Simulation summary

| compound | symmetry | system | theory | remark | result |
|---|---|---|---|---|---|
| PtSiSb | Pbca | - | r²SCAN+rVV10 | - | ΔH_f -0.52 eV atom⁻¹ |
| Ti5Te4 | I4/m | - | PBEsol | - | bulk modulus K 78 GPa |
| AgCuZnSiTe4 | I-4 | - | r²SCAN+rVV10 | - | volume 27.8 A^3/atom |
| tetragonal yttrium disilicide | - | - | r2SCAN | - | surface energy of the most stable facet and termination 0.56 J/m^2; work function of the most stable termination of the lowest-energy surface 3.84 eV |
| La9Ni5O19 | Imma | - | r²SCAN, with faces that a learned potential relaxed and DFT didn't | - | formation energy of a 5 nm nanoparticle from MLIP-relaxed slabs (no DFT relaxation) -2.752 eV atom⁻¹ |
| Ti5Al11 | I-4m2 | - | r2SCAN | - | bulk modulus K 117 GPa |
| Ru63Ir | Fmm2 | - | r2SCAN | - | ρ_calc 12.60 g cm⁻³; decomposition energy (negative if stable) 1 meV/atom; E_coh 6.31 eV atom⁻¹; total DOS at the Fermi energy 0.72 per eV per atom |
| KCu3Se2 | C2/m | - | HSE06 | - | theoretical VBM–CBM gap 1.04 eV |
| Ni2TiO4 (nickel orthotitanate) | Fd-3m | - | r2SCAN | the magnetic order is undecided | maximum local magnetic moment 1.63 Bohr magnetons; saturation magnetization 0.65 T; E(lowest non-FM order) − E(FM) 0.0 meV per magnetic atom |
| Y12Co6Ag | Im-3 | - | r2SCAN | - | magnetization M 0.04 μ_B/atom |
| CuZr4Se8 | F-43m | - | r2SCAN | - | shear elastic modulus 26 GPa; E-modulus 67 GPa |
| Ag2CuAsO4 | P1 | - | DD-r²SCANH with spin-orbit coupling | - | E_g^dir − E_g (DD-r2SCANH) 0.61 eV |
| LaAgTiO4 | P4/nmm | - | r2SCAN | - | magnetization M 0.00 μ_B/atom |
| UAl4 | Imma | (001) surface | r2SCAN | - | workfunction 4.16 eV |
| Ba24Hf5ReO36 | P-3 | - | r2SCAN | - | bulk modulus K 84 GPa |
| Cu3ScSe3 | R-3 | - | HSE06 | - | theoretical minimum direct energy gap 1.83 eV; theoretical band gap in the presence of spin-orbit coupling 1.56 eV |